Ta3Cd4SbO14 (Pmma) was studied in r²SCAN, where its energy of formation equals -2.27 eV/atom. Sn3GaZr4Po4 (P-42m) was studied in r²SCAN, where its density equals 8.95 g/cm³, its energy above competing phases equals 18 meV/atom, its cohesive energy equals 4.27 eV/atom and its states at Fermi level equals 0.27 per eV per atom. Within r2SCAN+rVV10, Al2InZnAsSe4 (C2) is found to have a density of 4.67 g/cm³, an energy above competing phases of 38 meV/atom and a cohesive energy of 3.66 eV/atom. CdSr2S3 (001) (Pnma) was studied in r2SCAN+rVV10, where its surface energy equals 0.58 J/m2.